We ran PBEsol on Zr3CN2 (space group P-3m1) and found that its lowest q = 0 optical phonon frequency ν_opt (minus sign if imaginary) is 140.8 cm-1, its basal-plane ρ_e-ph at 300 K is 13.74 uOhm cm, its phonon-induced electrical resistivity in the c direction at 300 K is 13.05 uOhm cm, its λ_ep is 0.590 and its electron mean free path at 300 K is 6.737 nm.
We ran WC on gallium aluminum antimonide (GaAl4Sb5) (space group I-4m2) and found that its m_h* (harmonic average over directions) is 0.141 m_e.
We ran LDA (VWN) on the Fe-Ir-Rh compound FeIr2Rh (space group I-4m2) (under 4 GPa) and found that its magnetic moment is 0.6 Bohr magnetons per atom.
When hafnium titanium niobium nitride (Hf2TiNbN4) (space group P3m1) is calculated with MACE-MPA-0 (machine-learned potential), the elastic stiffness constant C44 is 145.5 GPa, the Poisson's ratio (Voigt–Reuss–Hill average) is 0.257, the isotropic aggregate V_P is 6.928 km/s, the v_t (polycrystal) is 3.963 km/s and the θ_D^el is 591.5 K.